Simulation summary

With DFT (LDA), we obtain for tetragonal Ru2WGe (space group P4/mmm) a DOS within ~0.2 eV of EF of 0.682 states/eV per atom, an avg. Fermi velocity vF of 4.809 10⁵ m/s, a direction-averaged Drude plasma frequency of 6.279 eV, a Drude ħω_p (ab-plane component) of 6.828 eV, a ħω_p,c of 5.005 eV and a directionally averaged resistivity–mean free path product of 7.614 10⁻¹⁶ Ω m².
With HSE12s+SOC, we obtain for tetragonal AlRu3Ti2 (space group P4/mmm) a DOS within ~0.2 eV of EF of 0.366 states/eV per atom.